Computed values

r²SCAN gives CaGaLi₂LuMgN₄ (P2₁/m) a K_0 of 125 GPa.
r²SCAN predicts that GeO₂ (Pbcn) has a density ρ of 6.29 g/cm³, an energy above the convex hull of competing phases of 26 meV atom⁻¹ and a cohesive energy of the solid of 4.98 eV per atom. When GeO2 (phase not stated) is measured, the cohesive energy is 340.9 kcal/mol (atomization energy per formula unit). When GeO2 (rutile, P42/mnm) is measured, the density is 6.2777 g/cm³ (298 K, X-ray density).
HSE gives GdSe₂Tl (Fd3̄m) a theoretical minimum direct energy gap of 2.06 eV and a theoretical E_g^SOC of 1.73 eV.
r²SCAN predicts that Be₂O₅Y₂ (C2/c) has a density ρ of 4.99 g/cm³, an energy above the convex hull of competing phases of 77 meV atom⁻¹ and a cohesive energy of the solid of 6.74 eV per atom.
r²SCAN gives O₄SbTa (Cc) a density ρ of 7.41 g/cm³, an energy above the convex hull of competing phases of 5 meV atom⁻¹ and a cohesive energy of the solid of 6.03 eV per atom. Measurements on O4SbTa (stibiotantalite, Pna21) find a density of 7.46 g/cm³.
r²SCAN predicts that K₄Se₉Ta₂ (P1̄) has a volume of 32.0 Å³ per atom.
r²SCAN+rVV10 gives B₄Mg₂Na₂Tb₃ (P3̄m1) a shear modulus μ of 23 GPa and an E-modulus of 59 GPa.
HSE06, as a correction to r²SCAN+rVV10 predicts that the (11-1) surface of PbThO4 (P2/c) has an ionization potential from the HSE06 hybrid functional of 7.60 eV and a depth of the HSE06 conduction band edge below the vacuum level at the most stable surface of 4.51 eV.
r²SCAN linear response, Monte Carlo predicts that Co₈S₁₃Se₃ (R3) (transition: Curie) has a T_C (linear response) of 436 K.
r²SCAN predicts that SrNb4O8 (P63/mmc) (no spin) has a density ρ of 5.12 g/cm³, a cohesive energy of the solid of 6.65 eV per atom and a N(E_F) of 0.363 per eV per atom.
r²SCAN gives GaIr₃(0001) (P6₃/mmc) a surface energy per unit area of 1.98 J/m^2.
r²SCAN+rVV10 gives BiNaPb₂S₄ (P2/m) a density ρ of 6.54 g/cm³, an energy above the convex hull of competing phases of 31 meV atom⁻¹ and a cohesive energy of the solid of 3.53 eV per atom.
DFT-LDA predicts that rock-salt MgSe(100) has an ionisation energy of 5.41 eV.
BEEF-vdW predicts that Al₄Ba₆Mg₁₉ (F4̄3m) has a formation energy per atom of -0.11 eV per atom.
r²SCAN+rVV10 predicts that I₂Sb₂Sn (P3̄m1) has a shear modulus μ of 10 GPa and an E-modulus of 26 GPa.
r²SCAN+rVV10 predicts that In₃K₂RbRh₉Sn₈ (P6̄m2) has a shear modulus μ of 16 GPa and an E-modulus of 43 GPa.